{"formula": "boron phosphide (110) with a manganese telluride (112̄0) overlayer", "xc": "r2SCAN+rVV10 with HSE06 band edges", "hole barrier from the film into the substrate [eV]": 0.303, "electron barrier from the substrate into the film [eV]": -0.583}
{"formula": "platinum(100) deposited on praseodymium oxybromide (001)", "xc": "r2SCAN+rVV10", "shortest interatomic distance across the interface [angstrom]": 2.62, "interface dipole Δ [eV]": 1.24}
{"formula": "platinum(111) deposited on hexagonal cadmium sulfide (0001)A", "xc": "r2SCAN+rVV10", "shortest interatomic distance across the interface [angstrom]": 2.23, "interface dipole Δ [eV]": 0.139}
{"formula": "CaAg(010)/potassium azide (100) stack", "xc": "r2SCAN+rVV10 with HSE06 band edges", "remark": "this method failed a lab check: a barrier's change between two metals on one substrate", "n-type Schottky barrier height [eV]": 1.00, "p-type Schottky barrier height [eV]": 4.52}
{"formula": "aluminum(110)/Ca₃Ti₂O₇(100) stack, lattice match 3", "xc": "r2SCAN+rVV10 with HSE06 band edges", "remark": "this method failed a lab check: a barrier's change between two metals on one substrate", "n-type Schottky barrier height [eV]": 0.186, "p-type Schottky barrier height [eV]": 3.85}
{"formula": "titanium dioxide (101) (I4₁/amd) deposited on sodium tetrafluoroaluminate (010)", "xc": "r2SCAN+rVV10", "work of separation per unit area [J/m²]": 0.425, "shortest interatomic distance across the interface [angstrom]": 2.36, "interface dipole Δ [eV]": 0.146}
{"formula": "LuIr₂(111)/hexagonal cadmium selenide (0001)B stack, lattice match 2", "xc": "r2SCAN+rVV10 with HSE06 band edges", "remark": "this method failed a lab check: a barrier's change between two metals on one substrate", "n-type Schottky barrier height [eV]": -0.147, "p-type Schottky barrier height [eV]": 1.60}
{"formula": "niobium carbide (100) deposited on AlGaAs₂(112) [zincblende (110)]", "xc": "r2SCAN+rVV10", "remark": "this method failed a lab check: work of separation", "work of separation per unit area [J/m²]": 0.794}
{"formula": "zinc(0001) deposited on bismuth iridate (111)", "xc": "r2SCAN+rVV10", "work of separation per unit area [J/m²]": 1.71, "shortest interatomic distance across the interface [angstrom]": 2.01, "contact potential across the interface [eV]": 0.576}
{"formula": "P2/c GdTaO4(010) on I41/amd HfSiO4(110)", "xc": "r2SCAN+rVV10 with HSE06 band edges", "remark": "4f levels left out", "hole barrier from the film into the substrate [eV]": 0.566, "electron barrier from the substrate into the film [eV]": -1.12}
{"formula": "tetragonal Hf₂C", "sg": "No. 136", "xc": "DFT-r2SCAN", "volume [Å³ per atom]": 16}
{"formula": "Fm-3m Pt(100) on Pnnm OsP2(101)", "xc": "r2SCAN+rVV10", "remark": "this method failed a lab check: work of separation", "work of separation per unit area [J/m²]": 3.80}